Computed values

cubic Ni3PdC (space group Pm-3m, #221)
functional: LDA
density of states within about 0.2 eV of the Fermi level: 1.201 states/eV per atom

tetragonal YTiC (space group P4/nmm, #129)
functional: HSE06
density of states within about 0.2 eV of the Fermi level: 0.430 states/eV per atom
shear modulus (Hill average): 78.26 GPa
Young's modulus (Hill average): 191.4 GPa
elastic constant C11: 209.1 GPa
elastic constant C12: 59.10 GPa
elastic constant C13: 74.04 GPa

TiPb2S3Se3 (space group P3m1)
functional: r2SCAN+SOC
density of states within about 0.2 eV of the Fermi level: 0.135 states/eV per atom

tetragonal LuFeNO (space group P4/mmm, #123)
functional: r2SCAN+SOC
density of states within about 0.2 eV of the Fermi level: 0.411 states/eV per atom
largest spin moment on one atom: 3.586 μB
largest orbital moment on one atom, in size: 0.065 μB

tetragonal Sc3Ni2Zn (space group P4/mmm, #123), +1.2% (100) biaxial strain
functional: r2SCAN
density of states within about 0.2 eV of the Fermi level: 0.625 states/eV per atom
energy relative to the unstrained cell: 2.538 meV/atom
mean in-plane stress, positive in tension: 1.903 GPa

tetragonal Rh2ZnMg (space group P4/mmm, #123)
functional: LDA
density of states within about 0.2 eV of the Fermi level: 0.743 states/eV per atom
mean Fermi velocity: 4.493 10⁵ m/s

tetragonal Cu2ZnAsS4 (space group I-42m, #121)
functional: HSE06
density of states within about 0.2 eV of the Fermi level: 0.307 states/eV per atom

hexagonal Hf4ZnInN2 (space group P-6m2, #187)
functional: LDA
density of states within about 0.2 eV of the Fermi level: 0.316 states/eV per atom

WPdNi (space group Cmcm)
functional: LDA (VWN)
density of states within about 0.2 eV of the Fermi level: 0.671 states/eV per atom

cubic Hf2RhZn (space group Fm-3m, #225)
functional: optPBE-vdW
density of states within about 0.2 eV of the Fermi level: 0.886 states/eV per atom
mean Fermi velocity: 3.759 10⁵ m/s

hexagonal LiCu6Ge (space group P-6m2, #187)
functional: PBEsol
density of states within about 0.2 eV of the Fermi level: 0.282 states/eV per atom

cubic BaFeO3, +2.4% (111) biaxial strain
functional: HSE06
density of states within about 0.2 eV of the Fermi level: 0.098 states/eV per atom
spin polarisation near the Fermi level: 99.91 %
largest spin moment on one atom: 3.777 μB
energy relative to the unstrained cell: 14.74 meV/atom
mean in-plane stress, positive in tension: 7.654 GPa

hexagonal TiReSi (space group P-62m, #189)
functional: HSE06
density of states within about 0.2 eV of the Fermi level: 0.181 states/eV per atom

trigonal CrGa2Te4 (space group P-3m1, #164)
functional: TM
density of states within about 0.2 eV of the Fermi level: 0.402 states/eV per atom
spin polarisation near the Fermi level: 52.82 %
largest spin moment on one atom: 3.508 μB

D022 TaNi3, under biaxial strain of +2.4% in the (100) plane, other dimensions fixed
functional: PBEsol
density of states within about 0.2 eV of the Fermi level: 0.394 states/eV per atom
mean Fermi velocity: 4.215 10⁵ m/s
energy relative to the unstrained cell: 21.38 meV/atom
mean in-plane stress, positive in tension: 11.29 GPa

Ta4W (space group R-3m), -4.5% uniaxial strain along [11-20], other dimensions held
functional: PBEsol
density of states within about 0.2 eV of the Fermi level: 0.986 states/eV per atom
energy relative to the unstrained cell: 38.06 meV/atom
uniaxial stress, positive in tension: -16.29 GPa

monoclinic CGeSi4 (space group Cm, #8)
functional: LDA
density of states within about 0.2 eV of the Fermi level: 0.068 states/eV per atom

cubic La2Rh (space group Fm-3m, #225)
functional: r2SCAN
density of states within about 0.2 eV of the Fermi level: 0.990 states/eV per atom
mean Fermi velocity: 4.243 10⁵ m/s
elastic constant C11: 108.5 GPa
elastic constant C12: 33.06 GPa
elastic constant C44: -9.32 GPa

Ag (space group Fm-3m), -2% uniaxial strain along [110]
functional: LDA
density of states within about 0.2 eV of the Fermi level: 0.254 states/eV per atom
mean Fermi velocity: 14.41 10⁵ m/s
Drude plasma energy (mean over directions): 9.413 eV
resistivity times mean free path, ρλ (mean over directions): 8.100 10⁻¹⁶ Ω m²
energy relative to the unstrained cell: 2.297 meV/atom
uniaxial stress, positive in tension: -2.683 GPa
measured: unstrained Ag (Fm-3m): plasma energy = 9.1 eV (Drude, interband term separate)

hexagonal Mg3In (space group P63/mmc, #194)
functional: r2SCAN+SOC
density of states within about 0.2 eV of the Fermi level: 0.408 states/eV per atom

orthorhombic Ta2Ni2Sn (space group Cmmm, #65)
functional: HISS
density of states within about 0.2 eV of the Fermi level: 0.465 states/eV per atom
shear modulus (Hill average): 78.07 GPa
Young's modulus (Hill average): 206.9 GPa
Poisson's ratio (Hill average): 0.325
longitudinal speed of sound in a polycrystal: 4.803 km/s
transverse speed of sound in a polycrystal: 2.446 km/s

tetragonal Y4AgCd (space group P4/mmm, #123), cell parameters taken from Y4AgIn
functional: HSE12s+SOC
density of states within about 0.2 eV of the Fermi level: 1.286 states/eV per atom

trigonal PbZn2SeTe2 (space group P3m1, #156)
functional: r2SCAN+rVV10
density of states within about 0.2 eV of the Fermi level: 0.116 states/eV per atom

cubic CaLaAgCu (space group F-43m, #216)
functional: vdW-DF-C09
density of states within about 0.2 eV of the Fermi level: 0.698 states/eV per atom
mean Fermi velocity: 4.299 10⁵ m/s